- La₁₂Sb₃PO₂₈ (C2/m): r2SCANh ΔH_f -3.19 eV/atom
- (0001)-oriented Sc₂O surface (R3̄m): r2SCAN+rVV10 work function 4.01 eV
- MgAu₂O₄ (I4₁/amd): r2SCAN+U+rVV10 calculated minimum direct band gap 2.03 eV
- (110)-oriented ZrPd₆Bi surface (Fm3̄m): r2SCAN work function 4.25 eV
- Y7InCr8Te8O48 (P-1), (0001) surface: r2SCAN+U IP 6.18 eV
- (011̄2)-oriented Bi₁₅Sc₁₆RuS₄₈ surface (R3): r2SCAN surface formation energy 0.30 J m-2
- Cd₂P₂Se₆ (cadmium phosphorus triselenide) (C2/m): r2SCAN+rVV10 mean atomic volume 25.2 Å³/atom
- SrNiTeO₆ (P312): r2SCAN+rVV10 net spin moment 0.00 μB/atom